DFT results

Formula & Space group & Case & Method & net magnetic moment μ [Bohr magnetons per atom] \\
\hline
VNbO4 & Cmmm & at 8 GPa & DFT (PBEsol) & 0.3 \\